[r2SCAN meta-GGA] Al4Au5Ir9Mn8 (No. 38): volume = 14.6 Å3/atom
[r2SCAN meta-GGA] Be2C2Si (No. 137): volume = 8.2 Å3/atom